Calculated properties

HgNiGe<sub>2</sub>O<sub>6</sub> (C2/c, monoclinic) by r2SCAN+U => average Hg Bader charge 1.13 e, average Ni Bader charge 1.40 e, average Ge Bader charge 2.47 e, average O Bader charge -1.24 e
SrPd3As2 (C2/m) by r2SCAN meta-GGA => average Sr Bader charge 1.42 e, average Pd Bader charge -0.23 e, average As Bader charge -0.37 e
Sr<sub>4</sub>P<sub>2</sub>Te (Fd-3m, cubic) by r2SCAN+rVV10 => average Sr Bader charge 1.44 e, average P Bader charge -2.11 e, average Te Bader charge -1.54 e
Ta3Fe8In (P3m1) by r2SCAN meta-GGA => average Ta Bader charge 0.88 e, average Fe Bader charge -0.35 e, average In Bader charge 0.13 e
Sr<sub>4</sub>V<sub>2</sub>O<sub>4</sub>(Se<sub>2</sub>O<sub>5</sub>)(SeO<sub>3</sub>)<sub>4</sub> (Fdd2, orthorhombic) by r2SCAN meta-GGA => average Sr Bader charge 1.70 e, average V Bader charge 2.28 e, average Se Bader charge 2.08 e, average O Bader charge -1.13 e
BaIrPdGa<sub>2</sub> (P4/nmm, tetragonal) by r2SCAN meta-GGA => average Ba Bader charge 1.27 e, average Ir Bader charge -1.33 e, average Pd Bader charge -0.68 e, average Ga Bader charge 0.37 e
Ta<sub>10</sub>Ga<sub>6</sub>C (P-31m, trigonal) by r2SCAN meta-GGA => average Ta Bader charge 0.85 e, average Ga Bader charge -1.07 e, average C Bader charge -2.02 e
silver antimony selenide (Pnma, orthorhombic) by r2SCAN+rVV10 => average Ag Bader charge 0.35 e, average Sb Bader charge 0.97 e, average Se Bader charge -0.66 e
C<sub>6</sub>H<sub>18</sub>Cl<sub>2</sub>N<sub>2</sub>O<sub>4</sub> (P1, triclinic) by r2SCAN+rVV10 => average C Bader charge 0.47 e, average H Bader charge 0.33 e, average O Bader charge -1.22 e, average N Bader charge -1.14 e, average Cl Bader charge -0.75 e
NbVCrMn (F-43m, cubic) by r2SCAN meta-GGA => average Nb Bader charge 0.43 e, average V Bader charge 0.64 e, average Cr Bader charge -0.30 e, average Mn Bader charge -0.77 e
Fr5AmO6 (C2/m) by r2SCAN meta-GGA => average Fr Bader charge 0.84 e, average Am Bader charge 2.54 e, average O Bader charge -1.12 e
Li<sub>4</sub>HfVO<sub>6</sub> (C2, monoclinic) by r2SCAN+U => average Li Bader charge 0.90 e, average Hf Bader charge 2.62 e, average V Bader charge 2.18 e, average O Bader charge -1.40 e
spinel CdGa2O4 (Fd-3m) by r2SCAN meta-GGA => average Cd Bader charge 1.27 e, average Ga Bader charge 1.98 e, average O Bader charge -1.31 e
beta-iron selenide (P4/nmm, tetragonal) by r2SCAN+rVV10 => average Fe Bader charge 0.76 e, average Se Bader charge -0.76 e
Sr<sub>2</sub>Ir<sub>2</sub>In<sub>3</sub>Sn (Cm, monoclinic) by r2SCAN meta-GGA => average Sr Bader charge 1.37 e, average Ir Bader charge -1.54 e, average In Bader charge 0.10 e, average Sn Bader charge 0.05 e
Ba<sub>2</sub>Cu<sub>5</sub>Zn<sub>5</sub> (Pmmm, orthorhombic) by r2SCAN meta-GGA => average Ba Bader charge 1.13 e, average Cu Bader charge -0.32 e, average Zn Bader charge -0.13 e
PaSbS4 (C2/m) by r2SCAN+rVV10 => average Pa Bader charge 2.32 e, average Sb Bader charge 1.33 e, average S Bader charge -0.91 e
SrMg<sub>2</sub>PtZn (I4mm, tetragonal) by r2SCAN meta-GGA => average Sr Bader charge 1.38 e, average Mg Bader charge 1.37 e, average Pt Bader charge -2.69 e, average Zn Bader charge -1.43 e
Tl3PaSb3S8 (R-3m) by r2SCAN+rVV10 => average Tl Bader charge 0.61 e, average Pa Bader charge 2.20 e, average Sb Bader charge 1.29 e, average S Bader charge -0.98 e
Sc2AuS (Cmcm) by r2SCAN meta-GGA => average Sc Bader charge 1.66 e, average Au Bader charge -1.72 e, average S Bader charge -1.60 e
Pr2Mn3Sb4S12 (P-1) by r2SCAN meta-GGA => average Pr Bader charge 1.96 e, average Mn Bader charge 1.27 e, average Sb Bader charge 1.29 e, average S Bader charge -1.08 e
KAgFe<sub>2</sub>I<sub>8</sub> (P-3, trigonal) by r2SCAN+U+rVV10 => average K Bader charge 0.90 e, average Ag Bader charge 0.42 e, average Fe Bader charge 1.12 e, average I Bader charge -0.44 e
CsKLiH3 (P21/m) by r2SCAN meta-GGA => average Cs Bader charge 0.77 e, average K Bader charge 0.79 e, average Li Bader charge 0.87 e, average H Bader charge -0.81 e
Na<sub>6</sub>VI<sub>8</sub> (Fm-3m, cubic) by r2SCAN+U+rVV10 => average Na Bader charge 0.86 e, average V Bader charge 1.25 e, average I Bader charge -0.80 e